HSE06@PBE run on NaLiSiH6 (F-43m), +1% uniaxial strain along [111] finished: computed direct gap E_g,dir = 2.892 eV